First-principles data

When neutral interstitial palladium (Pd(i)) in Tl2PdF5 [P4/mmm, #123] (32-atom supercell, elemental reference states) is calculated with vdW-DF, the formation energy is 0.75 eV.

We ran r²SCAN+rVV10 on Co4WMoNb2Ta4 [Amm2, #38] and found that its volume is 14.8 Å³/atom.

When the (100) surface plane of Sc2Te [C2/m, #12] (d_slab = 22.5 Å) is calculated with LDA, the density of states within about 0.2 eV of the Fermi level is 1.109 states/eV per atom.

When a slab cut parallel to the (001) plane of Ni6PdFe2 (film thickness ~7 Å, plane indexed on the ordered lattice) is calculated with HSE06 (remark: doubtful: the cells may be in different spin or electronic states, so their differences needn't come from the stated change), the net magnetic moment is 1.34 μB/atom.

We ran r²SCAN on the (11-20) surface of K2Pb2AsSb [P3m1] (8.8 Å film) and found that its theoretical smallest direct gap is 0.690 eV.

When the (101) surface plane of PdTiZr [P4/mmm, #123] (d_slab = 12.2 Å) is calculated with PBEsol, the theoretical band gap is 0.00 eV.

When Zr5AlSn2 [C2/c] is calculated with HSE06, the density of states within about 0.4 eV of the Fermi level is 0.716 states/eV per atom.

We ran LDA on the neutral thorium vacancy (V(Th)) in thorium disulphide [Fm-3m, #225] (48-atom supercell) (remark: doubtful: the moment doesn't fit the electron count, so bands are partly filled on this k-mesh) and found that its net spin moment of the cell is 2.187 μB and its largest spin moment on one atom is 0.120 μB.

When B substituting for C (site 1 of 2) in Si7C [Cm] (16.7% B) is calculated with PBEsol, the density of states within about 0.4 eV of the Fermi level is 0.103 states/eV per atom.

We ran PBEsol on a neutral copper-on-germanium antisite defect (Cu(Ge)) in CuAu8Ge2 [C2/m, #12] (33-atom supercell) and found that its density of states within about 0.4 eV of the Fermi level is 0.296 states/eV per atom.

We ran SCAN on Pd2SiGeSe6 [Cm, #8] (remark: doubtful: it includes the strain energy of another functional's geometry) and found that its formation energy is -0.40 eV/atom.

We ran PBEsol on the (100) surface plane of AlPt2CaGe [P4/nmm, #129] (d_slab = 6.1 Å) and found that its theoretical band gap is 0.00 eV.

When the (110) surface of Ti3CrRu4 [P4/mmm] (6.4 Å film) is calculated with PBEsol, the density of states within about 0.2 eV of the Fermi level is 1.077 states/eV per atom and the largest spin moment on one atom is 1.958 μB.

We ran LDA on the (110) surface plane of MgCa2Sr2 [I4/mmm, #139] (d_slab = 14.7 Å) and found that its density of states within about 0.2 eV of the Fermi level is 1.244 states/eV per atom.

We ran LDA on W3TaSe8 [Pmm2, #25] and found that its density of states within about 0.4 eV of the Fermi level is 0.290 states/eV per atom.

When the (110) surface plane of Ga2Au8Sb [C2/m, #12] (d_slab = 7.5 Å) is calculated with r²SCAN (remark: doubtful: it includes the strain energy of another functional's geometry), the surface energy is 0.52 J/m2.

We ran r²SCAN on the (10-10) surface plane of CuAu2Y3Mg3 [P-62m, #189] (d_slab = 19.6 Å) and found that its density of states within about 0.2 eV of the Fermi level is 0.802 states/eV per atom.

We ran vdW-DF-cx on a two-dimensional crystal of PtTeCl2 [P-1, #2] (number of layers: 4) and found that its ionization energy is 6.82 eV.

We ran PBEsol on Hf substituting for Zr in ZrMoAl6 [P4/mmm] (1 in 4) and found that its substitution energy is 0.31 eV.

We ran BEEF-vdW on vanadium-site manganese (Mn(V)) (14-fold site) in WV8 [I4/mmm, #139] (substitution level 1/24) (remark: doubtful: it includes the strain energy of another functional's geometry) and found that its substitution energy is -0.51 eV.

When the (10-10) surface of MgPd3Cu2 [P-3m1] (3.7 Å film) is calculated with r²SCAN+SOC (remark: doubtful: it includes the strain energy of another functional's geometry), the surface energy is 1.77 J/m2.

When the (11-20) surface plane of PtKO6I [P312, #149] (d_slab = 7.8 Å) is calculated with r²SCAN+D3(BJ)-ATM, the ionization energy is 6.49 eV.

We ran r²SCAN on the (10-10) surface plane of AlZn3Y4 [R-3m, #166] (d_slab = 5.8 Å) and found that its mean distance to the nearest neighbour is 2.927 Å, its distance between the film's outermost nuclei is 4.286 Å and its shortest distance between two atoms is 2.833 Å.

When the (11-20) surface plane of nickel monotelluride [R3m, #160] (d_slab = 5.2 Å) is calculated with optB88-vdW (remark: doubtful: it includes the strain energy of another functional's geometry), the surface energy is 0.70 J/m2.